Computed values

According to r2SCAN+rVV10, perovskite BaTiO3 with 3 Ca for Ba in 8 formula units (one quasi-random cell, stress-free) (remark: not checked against measurements; the perovskite cell's tilts and polarity may come from its cation order) has a total energy relative to the perovskite end members (0.625 BaTiO3 + 0.375 CaTiO3) of 145.6 meV per formula unit.